When the (112) surface of TaNiSi (space group Pnma) (no spin) is calculated with r²SCAN+rVV10, the surface energy is 2.8 J/m².
We ran DFT (r2SCAN) on a (100) slab of monoclinic Ta5NbC4 (space group C2/m) and found that its vacuum work function is 4.4 eV.
We ran r²SCAN+U on cubic Mg6NiO8 (space group Fm-3m) and found that its shear modulus G is 116 GPa and its Young's modulus of elasticity is 279 GPa.
We ran HSEsol on monoclinic Ag2CdSnSe2S2 (space group C2) and found that its theoretical smallest valence-to-conduction band separation at the same k-point is 0.95 eV, its calculated density is 5.48 g/cm3 and its energy above the lowest-energy combination of other phases is 6 meV/atom.